Computed values

Compound; Space group; System; Method; Remark; Result
WGeSi; Fmm2; Ni-on-Si substitution (NiSi) (site 2 of 3), 1 in 12; HSE06; -; N(E) within ~0.4 eV of EF 0.236 states/eV per atom
Ti8CN4; P-4m2; Hf substituting for Ti (site 4 of 4), 1 in 16; HSE06; -; substitution energy 0.26 eV
Nb3Au2; I4/mmm; Sn-on-Au substitution (SnAu), 1 in 10; HSE06; -; N(E) within ~0.4 eV of EF 0.450 states/eV per atom
SrPdIn; Pnma; Pt-on-Pd substitution (PtPd), 1 in 8; HSE06; -; N(E) within ~0.4 eV of EF 0.438 states/eV per atom
CuSbF6; P-31c; Cd-on-Cu substitution (CdCu), 1 in 6; LDA; -; N(E) within ~0.4 eV of EF 0.169 states/eV per atom
W2IrCo; P4/mmm; neutral Ir vacancy, 32-atom cell, from the pure elements; r2SCAN; -; E_form 4.10 eV
TiMo2S5Se; Cm; -; HISS; -; calculated minimum direct band gap 0.671 eV
(110)-oriented HfTiPdCu surface; P4mm; 9.1 Å film; HSE06; doubtful: it includes the strain energy of another functional's geometry; specific surface energy 1.80 J m⁻²